Simulation summary

When a C atom (in a molecule with no bond to the surface; bonded to O and Co; one of 2 alike) of intact adsorbed CoCp(CO)2 on amorphous SiO2 with a surface OH density of 4.1 nm⁻² (coverage 0.69 per nm²) is calculated with r2SCAN ΔSCF on r2SCAN+rVV10 geometries (remark: its lab check passed, but had no case like this; one small patch, and a learned potential made the glass; the surface is metastable, as it has a lower form), the E_B(C 1s) (adsorbate-free surface E_vac = 0, calibrated to one experimental line) is 292.55 eV.